Al(C5H7O2) adsorbed on Rh(100), acac: acetylacetonate by rev-vdW-DF2 => r(Al–O) within the adsorbate 1.76 angstrom